Simulation summary

monoclinic MoW3Rh8 (space group Cm, no. 8) / DFT (r2SCAN) / average distance between Mo and its 12 nearest neighbours: 2.720 Å / average distance between W and its 12 nearest neighbours: 2.719 Å
MoRuIr6Co4 (space group P-1) / DFT-PBEsol / average distance between Mo and its 12 nearest neighbours: 2.609 Å
orthorhombic MoWRu5Cu (space group Amm2, no. 38) / DFT (r2SCAN) / average distance between Mo and its 12 nearest neighbours: 2.691 Å